{"formula": "LaYCu4", "sg": "F-43m", "xc": "DFT-PBEsol", "bulk modulus B [GPa]": 89}